Simulation summary

DFT (r2SCAN) run on RhPd3Au5 in Imm2, #44 finished: mean interatomic distance between gold and its 12 nearest neighbouring atoms = 2.849 Å
DFT (r2SCAN) run on AgAu5Cu in Imm2 finished: mean interatomic distance between gold and its 12 nearest neighbouring atoms = 2.877 Å
DFT (r2SCAN) run on TiAuCu2 in Fm-3m, #225 (remark: doubtful) finished: mean interatomic distance between gold and its 12 nearest neighbouring atoms = 2.761 Å
DFT-PBEsol run on Pd8Cd7AuBi2 in C2 finished: mean interatomic distance between gold and its 12 nearest neighbouring atoms = 2.928 Å, mean interatomic distance between cadmium and its 12 nearest neighbouring atoms = 2.935 Å
DFT (r2SCAN) run on Pt6AgAu3Cu4 in P1, #1 finished: mean interatomic distance between gold and its 12 nearest neighbouring atoms = 2.792 Å
DFT-PBEsol run on VPd6Au2 in C2/m, #12 finished: mean interatomic distance between gold and its 12 nearest neighbouring atoms = 2.755 Å
DFT-PBEsol run on V4Pd4Ag3Au in C2, #5 (remark: doubtful) finished: mean interatomic distance between gold and its 12 nearest neighbouring atoms = 2.747 Å, mean interatomic distance between silver and its 12 nearest neighbouring atoms = 2.750 Å
DFT-PBEsol run on PtAuAg10 in Cm, #8 finished: mean interatomic distance between gold and its 12 nearest neighbouring atoms = 2.860 Å, mean interatomic distance between platinum and its 12 nearest neighbouring atoms = 2.852 Å
DFT (r2SCAN) run on TiCuAu8 in C2/m, #12 finished: mean interatomic distance between gold and its 12 nearest neighbouring atoms = 2.878 Å, mean interatomic distance between copper and its 12 nearest neighbouring atoms = 2.853 Å
DFT (r2SCAN) run on Mg2Pd5Ag3Au2 in Cm, #8 finished: mean interatomic distance between gold and its 12 nearest neighbouring atoms = 2.833 Å, mean interatomic distance between silver and its 12 nearest neighbouring atoms = 2.844 Å
DFT (r2SCAN) run on TiRh3Au5 in Imm2, #44 finished: mean interatomic distance between gold and its 12 nearest neighbouring atoms = 2.845 Å
DFT (r2SCAN) run on Pd5Ag2Au in Cmmm, #65 finished: mean interatomic distance between gold and its 12 nearest neighbouring atoms = 2.823 Å
DFT-PBEsol run on MnPdAu4Ni6 in Pmm2, #25 finished: mean interatomic distance between gold and its 12 nearest neighbouring atoms = 2.702 Å
DFT (r2SCAN) run on NbPdAu7 in Imm2 finished: mean interatomic distance between gold and its 12 nearest neighbouring atoms = 2.911 Å
DFT (r2SCAN) run on Ca3AgAu2PSb2 in Amm2, #38 finished: mean interatomic distance between gold and its 12 nearest neighbouring atoms = 3.156 Å
DFT-PBEsol run on Mn2Pd3Ag4Au2 in C2/m, #12 finished: mean interatomic distance between gold and its 12 nearest neighbouring atoms = 2.806 Å, mean interatomic distance between silver and its 12 nearest neighbouring atoms = 2.807 Å
DFT (r2SCAN) run on ZnAuAg3 in Cm, #8 finished: mean interatomic distance between gold and its 12 nearest neighbouring atoms = 2.870 Å, mean interatomic distance between zinc and its 12 nearest neighbouring atoms = 2.862 Å
DFT (r2SCAN) run on Cu5Au3In in Imm2, #44 finished: mean interatomic distance between gold and its 12 nearest neighbouring atoms = 2.762 Å
DFT-PBEsol run on Co2Pt3NiCuAu in P-1, #2 finished: mean interatomic distance between gold and its 12 nearest neighbouring atoms = 2.732 Å
DFT-PBEsol run on Pd8Cd5Au3Bi2 in Cm, #8 finished: mean interatomic distance between gold and its 12 nearest neighbouring atoms = 2.907 Å, mean interatomic distance between cadmium and its 12 nearest neighbouring atoms = 2.906 Å